Calculated properties

At the DFT-r2SCAN level, V5B6 [Cmmm] shows a formation energy of -0.9 eV/atom. At the DFT-r2SCAN level, Ca2MnIr3Ge4 [P-4m2] shows a formation energy of -0.6 eV/atom. According to r²SCAN+rVV10, bismuth aluminum selenide (BiAlSe) [P21/m, monoclinic] has a formation energy of -0.5 eV/atom. At the r²SCAN+U level, β-CsCoO2 shows a formation energy of -1.4 eV/atom. At the DFT-r2SCAN level, the Sc-Ag-Au compound Sc2AgAu [P4/mmm, tetragonal] shows a formation energy of -0.6 eV/atom. According to r²SCAN+rVV10, C12H24N2O6S2V [P1, triclinic] has a formation energy of -0.5 eV/atom. According to r²SCAN+U, lithium copper iron oxide (Li3CuFe2O6) [C2/m, monoclinic] has a formation energy of -1.7 eV/atom. At the DFT-r2SCAN level, yttrium palladium arsenide (Y5Pd2As) [I4/mcm, tetragonal] shows a formation energy of -0.8 eV/atom. At the DFT-r2SCAN level, Pd4Pt3Au [C2/m] shows a formation energy of 0.0 eV/atom. According to DFT-r2SCAN, GaSn3 [Cmcm] has a formation energy of 0.2 eV/atom. At the DFT-r2SCAN level, Cs3Rb3ZnF8 [R-3m] shows a formation energy of -2.8 eV/atom. According to DFT-r2SCAN, the Ca-Cu-Zn compound Ca2CuZn7 [P-4m2, tetragonal] has a formation energy of -0.2 eV/atom.